formula & space group & method & result & lab value \\
\hline
HfO$_8$Zr$_3$ & No. 1 & DFT (r2SCAN) & shear modulus 109 GPa; tensile modulus 280 GPa & - \\
tetragonal scheelite BiO$_4$V & - & DFT (r2SCAN) & compression modulus 138 GPa & BiO4V (C2/c): bulk modulus 150 GPa \\
keutschite (AgCu₂AsS₄) & - & DFT (r2SCAN) & lowest formation energy of an A$_B$ + B$_A$ antisite defect pair 0.21 eV & - \\
LiPr2Ir2 & Immm & DFT (PBEsol) & average volume per atom 21.0 Å³ per atom & - \\